First-principles data

Within ωB97M-V//ωB97X-D3(BJ), the gas-phase dissociation MgCl(NHtBu)⁻ → MgCl⁻ + NHtBu (remark: not checked against measurements) is found to have a dissociation energy D_0 of 2.26 eV.